Task: estimate the PET-OMat-S (machine-learned potential) result for CuTi4AlSe8 (F-43m).
Answer: formation energy -0.99 eV/atom

Task: estimate the SevenNet-l3i5 (machine-learned potential) result for PbAgOF (P4/nmm) (remark: without LO-TO splitting).
Answer: highest zone-center phonon frequency 306 cm-1

Task: estimate the PBE result for a sheet of Mo2SeS3 (+1.6% uniaxial strain along a shortest lattice vector) (remark: doubtful).
Answer: hole mass (harmonic mean over directions) 2.940 m_e

Task: estimate the PBEsol result for KSrNbPO6 (F-43m).
Answer: theoretical band gap 0.00 eV